wurtzite GaN with Be on 4.17% of the cation sites and Ge on 4.17% of the cation sites, stress-free, one quasi-random Ga44Be2Ge2N48 cell / r²SCAN (remark: the same calculation in r2SCAN+rVV10 missed its lab check) / optical permittivity perpendicular to c 5.35 / optical permittivity along c 5.51
wz-ZnO with Ce and compensating vacancies on 4.17% and 4.17% of the cation lattice sites, respectively, stress-free, one quasi-random Zn44Ce2O48 cell / HSE (remark: the same calculation in r2SCAN+rVV10 missed its lab check) / optical permittivity perpendicular to c 3.76 / optical permittivity along c 3.86